DFT results

formula & system & functional & remark & harmonic wavenumber [cm-1] \\
\hline
α-cristobalite SiO2(101) with 4.9 single silanols per nm² & band of the wag of OH2 bonded to Mg (mixed with the rock of OH2 bonded to Mg; skeletal bend at Si bonded to four O; one mode per cell) at the reacting site before the step Mg-O-H* + HfCl4 → Mg-O-HfCl3* + HCl (earlier: MgCp2 binds at O-H and loses Cp as CpH, then H2O replaces the grafted group's Cp with OH, releasing CpH), 1.6 nm² cell & rev-vdW-DF2 & such values missed their lab check in r2SCAN+rVV10; other bonds also changed, which the equation doesn't show & 843 \\